compound; symmetry; case; method; remark; result
CaIr4B4; P42/nmc; 193Ir Mössbauer spectrum; DFT (r2SCAN); -; isomer shift (IS) at the Ir site relative to Ir metal -0.27 mm/s
Hf2Mo3Cr; R-3m; -; DFT (r2SCAN); metallic, and in good metals electrons carry most of the heat; "Pugh's ductility index (B/G) 2.91; P-wave velocity VP 4.89 km/s; transverse speed of sound 2.38 km/s; mean sound speed 2.67 km/s; TD 307 K; minimal lattice thermal conductivity (k_min) 0.80 W/(m·K)"
Dy5Ho3N8; R-3m; -; DFT (r2SCAN); -; formation energy per atom -2.01 eV/atom
TaVIr2; P4/mmm; -; DFT (r2SCAN); -; "dNN(Ta–Ir) 2.74 Å; dNN(V–Ir) 2.74 Å"